Task: estimate the r2SCAN result for GaPd12La3 (P4/mmm).
Answer: field gradient Vzz (Ga) -2.14 ×10²¹ V/m², field gradient's asymmetry (Ga) 0.00, quadrupole coupling size (Ga) 8.83 MHz and highest NQR line (Ga) 4.41 MHz